Simulation summary

Crystal & Space group & Case & Method & Remark & Result \\
\hline
vacant O site near the junction of SiO2 with the (001) surface of Si & - & 0.1 Å into the Si from interface 1, total charge +1, reaction: Si-H-Si → Si-Si + H on a nearby anion & r2SCAN + transition-state theory with a kT/h prefactor & one path at one site in one model; more than one step, with one saddle converged; not checked against measurements & lg(kf/s⁻¹), ZPE-corrected, at 125 °C -3.2; lg(kf/s⁻¹), ZPE-corrected, at 400 °C 3.6 \\
adatom of hydrogen on the (10-11)-oriented ruthenium surface & - & hydrogen overlayer of 15.1 atoms/nm² (10 per cell), most loosely bound atom at its most stable binding site, others left adsorbed & rev-vdW-DF2 & - & height h of H above the top atoms of the bare surface 0.91 Å; nearest-neighbor H–Ru distance 1.89 Å; d(H–H) to the nearest other atom of the adlayer 2.50 Å; Bader charge on H -0.20 e \\
amorphous ternary oxide containing gallium and zinc in a mole ratio of 1 to 2 & - & Zn atom (with a share of the trapped electrons; neighbours O at 1.96, 2.00 and 2.17 Å; nearest metal Ga at 2.47 Å; 1.97 Å from the defect) at an O vacancy (charge 0; the missing O was bonded to 1 Ga and 3 Zn; nearest metals Ga at 1.4 Å, Zn at 2.0 Å, Zn at 2.4 Å, Zn at 2.5 Å and Ga at 3.4 Å) & HSE06 ΔSCF on r2SCAN geometries & not checked against measurements; a learned potential made the glass; includes a lasting rearrangement of the glass & Zn 2p core-level binding energy shift relative to the Zn average in the defect-free film -0.27 eV \\
hafnon (hafnium(IV) silicate) & - & La–vacancy defect pair (La_Hf–Va_O), charge 0, spin 1/2, about Cs symmetry, nucleus: La with 7 O at 2.30 to 2.46 Å, part of the defect, 3.57 Å from the atom with the most spin & PBEsol on HSE06 geometries & this charge is never the stable one & site spin magnetisation (Voronoi-cell integration) 0.081 electrons \\
cubic vanadium(IV) carbide & Fm-3m, #225 & diffusion of interstitial O, in its stable configuration O displaces C and occupies its site, at the highest-energy transition state for 3D diffusion, O coordinated by 4 C and 4 V & r²SCAN & run without spin, though r2SCAN would give the crystal moments & lower local-mode energy ħω_⊥ of oxygen transverse to the path (frozen host) 72 meV; higher vibrational energy ħω of O perpendicular to the migration path (host atoms fixed) 72 meV \\
Si–N bond cleavage by aqueous H2F3⁻ in the silicon nitride cluster model Si(OH)F2-NHSiH3 & - & 3 additional explicit water molecules, 1 M etchant, associative mechanism & ωB97M-V/C-PCM//B3LYP-D4 & this method missed its lab check; the change with temperature is unreliable; ωB97M-V's Si-N barriers are far below those from measured etch rates & log10 of the per-bond transition state theory rate in s⁻¹ at 80 °C in 1 M etchant 6.7 \\
bilayer of GaSe-type Ga2SSe (Se-Ga-Ga-S from the bottom) on SnS2 in AbC AccA stacking & - & sites labeled bottom to top, uppercase for anions and lowercase for cations, strained to the same lattice parameter & HSE06 on r2SCAN+rVV10 geometries & not checked against measurements & calculated energy band gap 1.46 eV \\
amorphous ternary oxide containing gallium and zinc in a mole ratio of 5 to 1 & - & Zn atom (bonded to 5 O at 1.99 to 2.09 Å), quenched structure 6, no defects & HSE06 on r2SCAN geometries & such values missed their lab check; a learned potential made the glass & ⁶⁷Zn quadrupolar coupling constant C_Q 17.0 MHz \\
AlH(CH3)2 adsorbed on Al-terminated RuAl(100) precovered with 14.9 Al per nm² & - & 1.07 nm² cell & optB88-vdW//rev-vdW-DF2 & the same calculation in rev-vdW-DF2 missed its lab check on clean surfaces; the layer is metastable & adsorption energy, with more negative values meaning stronger binding -1.51 eV; ΔΔE_ads vs. clean surface (positive = weaker binding) 0.47 eV \\
monoclinic hafnium(IV) oxide & P21/c, #14 & C–Si defect pair (C_O–Si_Hf), charge -1, spin 1/2, on the O site with 4 Hf at a mean 2.20 Å, about C1 symmetry, nucleus: Si with 3 O at 1.66 to 1.74 Å and 1 C at 1.85 Å, part of the defect, 1.85 Å from the atom with the most spin & r2SCAN on HSE06 geometries & this charge is never the stable one; the isotropic part lacks core polarization & isotropic hyperfine interaction with the ²⁹Si nucleus 46.9 MHz; anisotropic ²⁹Si hyperfine constant b (A∥ = a + 2b) -1.52 MHz \\
silicon dangling bond back-bonded to three silicon atoms near the interface of HfO2 with Si(001) & - & 0.7 Å into the Si from interface 2, the lower (001) face of Si against HfO2, total charge 0, reaction: Si• + H2S → Si-SH + H & RPBE + transition-state theory with a kT/h prefactor & one path at one site in one model; a route with other bond changes is lower; the released atom ends up bonded, not free; not checked against measurements & log10 of the reverse-reaction rate per second with zero-point vibrational energy correction, 125 °C 1.1; log10 of the reverse-reaction rate per second with zero-point vibrational energy correction, 400 °C 6.1 \\
orthorhombic Cu3Al intermetallic & Pmmn, #59 & unsupported 0.45-nm-thick nanosheet with (001) faces, made, with the a axis shorter than b, 4 atomic layers, both faces Al/Cu-terminated and cut 0.77 Å above the next Cu layer, 300 K, current along [100], by projection on atomic spheres & r²SCAN & - & relative contribution of atomic layer 1 from the top (aluminum and copper) to the ballistic conductance 20.7 %; G_layer/G_total (ballistic, layer 2 from the top, Cu) 29.3 % \\
the aqueous cleavage of the Si-Si bond of SiH(OH)2-SiH3 (a cluster model of silicon) by water (helped by H3PO4) & - & 3 further explicit waters, etchant at 1 mol/L, direct path with no adduct & LC-ωPBE-D3(BJ)/SMD//B3LYP-D4 & this method missed its lab check; the change with temperature is unreliable & log10 of the per-bond transition state theory rate in s⁻¹ at 80 °C in 1 M etchant -6.0; log10 of the per-bond transition state theory rate in s⁻¹ at 160 °C in 1 M etchant -4.4 \\
clean amorphous Al2O3 & - & Si atom (in C4H12NSi; bonded to N and 2 C, and to O of the surface) of reacted SiMe3(NMe2) (split into C4H12NSi (on Al and O) and CH3 (on Al)), adsorbed at an areal density of 0.90/nm² & r2SCAN on r2SCAN+rVV10 geometries & one small patch, and a learned potential made the glass; other products may be lower & ground-state QTAIM charge of Si 2.94 e; Bader charge on core-ionised Si, counting the hole's positive charge 2.43 e; extra electrons in the adsorbate's Bader volumes with the core hole relative to the ground state (overestimate of charge transfer) 0.23 \\
hydroxylated m-ZrO2(001) (7.5 bridging OH/nm²) after adsorption of 3.7 HCl/nm² & - & 1.07 nm² slab cell & HSE06//r2SCAN+rVV10 & - & modification-induced vacuum level shift, measured against the potential deep inside the slab 1.31 eV \\
SiHCH3 adsorbate on the Si termination of HfSi(210) (axis convention b < c < a) & - & - & rev-vdW-DF2 & - & total net Bader charge summed over the adsorbate atoms -0.36 e; ΔΦ upon adsorption (1 adsorbate per 1.07 nm²) -0.27 eV; ω_max of the adsorbate (harmonic) 3034 cm^-1 \\